We ran r²SCAN+rVV10 on the reaction MoO2Cl2 → MoO2Cl* + Cl* at a full inhibitor layer of 3-hexyne (bound by hexyne → C6H9* + ½ H2; 2.7 per nm²), less one molecule per cell, on pristine Cu(111) (simulation cell cross-section 1.48 nm²) (remark: not checked against measurements; from a constrained structure, not a true saddle; the inhibitors move aside, over an unknown barrier) and found that its energy of the transition state with respect to the separated reactants is -1.91 eV and its E_TS(inhibited) − E_TS(uninhibited), each at its best site is -0.54 eV. We ran RPBE//rev-vdW-DF2 on the dissociation of Zn(acac)* into Zn* and acac* on Ru(0001) (acac: acetylacetonate) (remark: this method puts whole depositions too far uphill) and found that its ΔE_r (each adsorbed species calculated separately) is -0.46 eV. We ran ωB97M(2)//PBE0-D3(BJ) on the gas-phase reaction TaI2 → TaI + I (remark: a ground state's spin is unsure; spin-orbit coupling is treated only roughly) and found that its BDE at 298 K is 401.3 kJ mol⁻¹. When a free pair of neutral molybdenum and iodine atoms (lowest-lying state found, unrestricted orbitals) is calculated with scalar-relativistic r²SCAN, the mean-square total spin ⟨S²⟩ at a distance of 0.35 Å is 0.76, the mean-square total spin ⟨S²⟩ at a distance of 0.4 Å is 0.76, the mean-square total spin ⟨S²⟩ at a distance of 0.45 Å is 3.82, the mean-square total spin ⟨S²⟩ at a distance of 0.5 Å is 8.76, the mean-square total spin ⟨S²⟩ at a distance of 0.6 Å is 3.76 and the mean-square total spin ⟨S²⟩ at a distance of 0.7 Å is 0.77. We ran RPBE//rev-vdW-DF2 on the splitting of an adsorbed C2H2 molecule into 2 CH adspecies on N/Ti-terminated TiN(100) and found that its activation energy from the adsorbed reactant is 1.67 eV and its energy of the activated complex relative to the reactant in the gas phase is 1.68 eV. When TiF3 adspecies on the Si termination of C54 TiSi2(111) is calculated with detailed balance with unit sticking on optB88-vdW//rev-vdW-DF2 (remark: the same calculation in rev-vdW-DF2 missed its lab check on binding energies), the log10 k_des(200 °C) in s⁻¹ is -1.8, the log10 k_des(300 °C) in s⁻¹ is 1.4 and the log10 k_des(400 °C) in s⁻¹ is 3.5. When one He atom in bridged organosilica glass (SiCOH) with 25% CH2 and 75% O bridges (simulated as Si32C16O48H32) (at the bottleneck of one simulation cell, centered 1.88 Å from the nearest atom of the unperturbed glass, shortest guest–host contact He···H 2.03 Å) is calculated with r²SCAN on r²SCAN+rVV10 geometries (remark: not checked against measurements; the glass is a bond-switching model), the E_a for permeation (highest transition state on the easiest route through the glass vs. the free gas) is 0.11 eV and the bottleneck energy of the easiest diffusion path through the glass, relative to the most stable site is 0.09 eV. We ran DFT-r2SCAN on decohesion at a (111) layer of zinc atoms substituting for aluminum in aluminum in Fm-3m, no. 225 (3.63 Zn atoms/nm² (1 per 4 primitive surface cells), charge-neutral supercell, cleaved between atomic layers 2.30 Å apart, Zn on the relaxed cleavage surface) and found that its Bader charge on Zn is -0.44 e, its shortest Zn-Al interatomic distance is 2.821 Å and its Zn height above the topmost host atom is -0.01 Å. When Zr5Sn3S in P6_3/mcm, no. 193 (cell and coordinates from the r²SCAN meta-GGA) is calculated with DFT-r2SCAN, the Fermi velocity averaged over the Fermi surface is 3.87 ×10⁵ m/s. We ran r²SCAN on HSE06 geometries on a nearest-neighbor F(O)–H(i) pair in m-zirconia (charge +1, spin 1/2, on the O site with 3 Zr at a mean 2.09 Å, about C1 symmetry, nucleus: O with 4 Zr at 2.11 to 2.31 Å, 2.11 Å from the atom with the most spin) (remark: this charge is never the stable one; in a test radical the isotropic part was over 25% off the all-electron value) and found that its Fermi contact hyperfine coupling a_iso of ¹⁷O is -5.08 MHz and its ¹⁷O anisotropic HFCC A_aniso (A∥ = A_iso + 2A_aniso) is -7.19 MHz. When Lu5Si3C in P6_3/mcm, no. 193 (cell and coordinates from the r²SCAN meta-GGA) is calculated with DFT-PBEsol, the areal ballistic conductance for transport normal to the (0001) plane is 0.422 ×10¹⁵ S/m², the areal ballistic conductance for transport normal to the (10-10) plane is 0.210 ×10¹⁵ S/m², the areal ballistic conductance for transport normal to the (11-20) plane is 0.210 ×10¹⁵ S/m² and the areal ballistic conductance for transport normal to the (10-11) plane is 0.360 ×10¹⁵ S/m². When a C atom (in C6H16NSi; bonded to H, N and 2 C; one of 2 alike) of reacted SiH3(NiPr2) (split into C6H16NSi (on O) and H (on Mo)) on Mo(110), with half a layer of O in threefold hollows (2×1) (coverage 0.89 per nm²) is calculated with RPBE ΔSCF on r²SCAN+rVV10 geometries (remark: not checked against measurements; other products may be lower; the hole is probably overscreened in this small cell), the core-level C 1s binding-energy shift (relative to C bonded to H, N and 2 C in gaseous SiH3(NiPr2), after adding the adsorbate-free surface's work function) is -0.50 eV. We ran r²SCAN+rVV10 on perovskite-structured SrHfO3 (P21/c phase, (111) film, biaxial strain of -2%) (remark: not checked against measurements) and found that its computed bandgap is 4.76 eV. When P on O's site in HfSiO4 in I41/amd is calculated with r²SCAN with HSE06 band edges (remark: this method missed its lab check on levels), the ZPL energy for hole capture by the -1 charge state is 4.08 eV, the lattice relaxation energy for hole capture by the -1 charge state is 0.91 eV, the mean phonon energy E_ph for capture of a hole by the -1 charge state is 70 meV, the classical hole capture barrier from the configuration coordinate diagram (initial charge -1) is 2.76 eV and the FWHM at 300 K of the luminescence from hole capture by a centre of charge -1 is 0.64 eV. We ran RPBE-D3//r²SCAN+rVV10 on EtCOOH adsorbed on bare Ge(100), with buckled dimers (p(2×2)) (0.78 intact molecules per nm²) (remark: the same calculation in r2SCAN+rVV10 missed its lab check) and found that its electronic adsorption energy ΔE_ads, exothermic negative is -0.63 eV. We ran scalar-relativistic r²SCAN on a free pair of neutral silver and osmium atoms (lowest-energy electronic solution found, vs. two non-interacting atoms) (remark: not checked against measurements) and found that its pair interaction energy at an interatomic distance of 0.4 Å is 7974.3 eV, its pair interaction energy at an interatomic distance of 0.45 Å is 5514.2 eV, its pair interaction energy at an interatomic distance of 0.5 Å is 3916.8 eV, its pair interaction energy at an interatomic distance of 0.6 Å is 2130.4 eV, its pair interaction energy at an interatomic distance of 0.7 Å is 1220.1 eV and its pair interaction energy at an interatomic distance of 0.8 Å is 710.3 eV. When wurtzite AlN with Lu on 33.3% of the cation sites ((0001) film at +2% biaxial strain, one quasi-random Al32Lu16N48 cell, single domain) is calculated with DFT (LDA) (remark: not checked against measurements), the e33 is 2.96 C m⁻², the e31 is -0.77 C m⁻², the e15 is -0.19 C m⁻² and the effective e31 of a clamped film is -2.83 C m⁻². We ran RPBE//r²SCAN+rVV10 on the reaction W(CO)6 → W(CO)5* + CO* on pristine W(110) (simulation cell cross-section 1.13 nm²) (remark: not checked against measurements; other bonds change too) and found that its annealed-surface reaction energy, separated reactants to adsorbed products is -2.67 eV. When the etch step (*O)3SiF + HCl(g) + H2O(g) → (*O)2SiClF + *OH + H2O(g) (HCl breaking the Si-O back bond, with H2O as the proton's relay) on (101)-oriented α-cristobalite SiO2 with 4.9 single surface silanol groups per square nanometer (supercell cross-section 1.63 nm²) is calculated with transition-state theory on RPBE//r²SCAN+rVV10 (remark: r2SCAN+rVV10 missed its lab check on barriers; a lower adsorbed state, with the proton already passed, may exist; the products lie above the transition state), the log₁₀ of the surface reaction rate constant k (s⁻¹) from the adsorbed state at 25 °C is -20.7, the log₁₀ of the surface reaction rate constant k (s⁻¹) from the adsorbed state at 250 °C is -6.3 and the log₁₀ of the surface reaction rate constant k (s⁻¹) from the adsorbed state at 600 °C is 1.4. When cyclo[CH2CHCHCHCHCH] adsorbed on Mo/Si-terminated tetragonal MoSi2(110) is calculated with RPBE//rev-vdW-DF2 (remark: the same calculation in rev-vdW-DF2 missed its lab check), the formation energy with CH4(g) and H2(g) as reference states is 7.43 eV. We ran a collision-limit estimate on PBE0-D3(BJ) on the gas-phase reaction Ru(CO)4(CNMe) → Ru(CO)4 + CNMe (CNMe: methyl isocyanide) (remark: not checked against measurements) and found that its log10 of an upper bound on the high-pressure rate constant in s⁻¹ at 200 °C is -0.7, its log10 of an upper bound on the high-pressure rate constant in s⁻¹ at 300 °C is 2.6 and its log10 of an upper bound on the high-pressure rate constant in s⁻¹ at 400 °C is 4.9. When interstitial O in amorphous In-Ga-Zn oxide (In:Ga:Zn = 1:3:6) (at a site where it rests at charge 0 as a peroxide ion, with O bonded to Ga at 1.92 Å, Zn at 2.23 Å, and O bonded to Ga at 1.92 Å, Ga at 1.94 Å) is calculated with DFT-HSE06 (remark: a learned potential made the glass; not checked against measurements, and a related check on crystals missed; a single hole may be bound too weakly; one site in one model; a lower form of another sort isn't counted), the (0/-1) charge transition level below the CBM is 0.71 eV, the (-1/-2) charge transition level below the CBM is 1.80 eV, the (0/-1) charge transition level above the VBM is 2.01 eV and the (-1/-2) charge transition level above the VBM is 0.93 eV. When a single titanium atom adsorbed on the Si/Ti-terminated (001) face of TiSi in the FeB structure (ideal surface with the energetically preferred termination) is calculated with RPBE + transition-state theory with r²SCAN vibrations (remark: the same calculation in r2SCAN missed its lab check on pure metals' adatoms; its lowest form is Ti on Si's site plus Si adatom; uses lower magnetic states in which it wasn't relaxed; this ideal face wouldn't be stable in equilibrium), the log10 D of the defect itself, not weighted by its concentration, in cm²/s at 300 °C along [010] is -7.4, the lg(δD) for surface mass transport parallel to [010], δD in cm³/s, T = 100 °C, stoichiometric crystal is -36.6, the lg(δD) for surface mass transport parallel to [010], δD in cm³/s, T = 300 °C, stoichiometric crystal is -27.5 and the lg(δD) for surface mass transport parallel to [010], δD in cm³/s, T = 400 °C, stoichiometric crystal is -24.9. We ran r²SCAN+rVV10 on polar orthorhombic (Pca21) ZrO2 with Lu on 6.25% of the cation sites and Ta on 6.25% of the cation sites (stress-free, one quasi-random Zr28Lu2Ta2O64 cell) and found that its one third of the trace of the static dielectric tensor at fixed strain is 25.0, its clamped static relative permittivity along a (long axis) is 21.5, its constant-strain static dielectric constant, b-axis component is 27.1 and its static dielectric constant parallel to the polarization axis c at constant strain is 26.5. When an O vacancy near the interface of amorphous Al2O3 on amorphous SiO2 (0.6 Å into the amorphous Al2O3 from interface 1, at a site bonded to 1 Al + 1 Si) is calculated with DFT-HSE06 (remark: one site in one model; a metastable level; a lower structure may be missing; this method missed its lab check), the (+2/+1) charge transition level above the VBM of amorphous Al2O3 is 3.28 eV, the energy from the +2/+1 transition level up to the amorphous Al2O3 CBM is 2.16 eV, the (+2/+1) charge transition level above the VBM of amorphous SiO2 is 3.80 eV and the energy from the +2/+1 transition level up to the amorphous SiO2 CBM is 3.67 eV. We ran ωB97M-V//ωB97X-D3(BJ) on the gas-phase dissociation MoCp(CO)(NO)⁻ → Mo(CO)(NO) + Cp⁻ (remark: not checked against measurements; the double hybrid and the other functionals disagree; a ground state's spin is unsure) and found that its ΔE_diss(0 K) is 4.31 eV. We ran PBEsol on HSE06 geometries on a nearest-neighbor B(Si)–V(N) pair in β-silicon nitride (charge -1, spin 1/2, on the N site with 3 Si at a mean 1.73 Å, about Cs symmetry, nucleus: N with 3 Si at 1.70 to 1.83 Å, 1.83 Å from the atom with the most spin) (remark: this charge is never the stable one) and found that its a_iso(¹⁴N) is 54.1 MHz, its ¹⁴N anisotropic hyperfine constant b (A∥ = a + 2b) is 2.85 MHz, its ¹⁴N quadrupole coupling constant e²qQ/h is -2.17 MHz and its ∫(ρ↑ − ρ↓) dV over the atom's Voronoi cell is 0.083 electrons. When the reaction Al(CH3CH(CH2)CH3)(acac)* → Al(acac)* + CH3CH(CH2)CH3* on Al/Co-terminated CoAl(110) (acac: acetylacetonate) is calculated with harmonic transition-state theory on optB88-vdW//rev-vdW-DF2 (remark: the same calculation in rev-vdW-DF2 missed its lab check on barriers; the program warned about an electronic state; an earlier saddle may be higher), the 200 °C forward rate constant, log10(k/s⁻¹) is 7.0, the 300 °C forward rate constant, log10(k/s⁻¹) is 8.5 and the 400 °C forward rate constant, log10(k/s⁻¹) is 9.4. When the aqueous equilibrium [VO2(OH)2]⁻ ⇌ [VO3(OH)]²⁻ + H⁺ is calculated with ωB97M-V/C-PCM//B3LYP-D4 with no outer waters and a literature proton hydration energy (remark: the same calculation in ωB97M-V/SMD missed its lab check), the −log₁₀ K_a (T = 25 °C) is 20.5. We ran ωB97M-V/SMD//B3LYP-D4 with no outer waters on [Fe(C4H5NO4)(H2O)3]⁺ dissolved in water (octahedral, sextet, ligand bound by 1 amine N and 2 carboxyl O; ligand, in any protonation state: L-aspartate) and found that its HOMO energy is -10.366 eV, its E(LUMO) (may correspond to a diffuse state) is -1.571 eV, its solvation free energy (continuum model) is -478.9 kJ mol⁻¹ and its dipole moment μ about the centre of mass is 23.82 D. When a surface Ir atom (bonded to 9 Ir, and to 2 C of the adsorbate; 1.0 Å below the adsorbate-free surface's top heavy atom) beside intact adsorbed hexafluorobutadiene on p(2×2)-O/Ir(111) (0.25 ML, fcc hollow) (adsorbed at a surface density of 0.98 × 10¹⁴ per cm²) is calculated with r²SCAN ΔSCF on r²SCAN+rVV10 geometries (remark: its lab check passed, but had no case like this; at best metastable, as a reacted form is lower; a bond of the surface opens), the Ir 4f7/2 binding energy (referenced to the Fermi level, calibrated to one measured line) is 60.81 eV, the Ir 4f7/2 binding energy shift relative to the substrate peak is 0.00 eV, the Ir 4f7/2 XPS shift due to initial-state effects, measured from the substrate's own peak is -0.27 eV and the Ir 4f7/2 core-level shift from the substrate line (final-state part only) is 0.27 eV. When wurtzite AlN containing 16.7 at.% scandium relative to total cations (zero pressure, one Al40Sc8N48 SQS, single-domain state) is calculated with r²SCAN+rVV10, the C11 is 353 GPa, the C12 is 147 GPa, the C13 is 125 GPa, the C33 is 285 GPa and the C44 is 111 GPa.